Simulation summary

Task: estimate the PBE+U result for La2FeAlO6 [No. 123].
Answer: density of states within about 0.2 eV of the Fermi level 0.031 states/eV per atom, spin polarisation near the Fermi level -4.78 % and largest spin moment on one atom 4.174 μB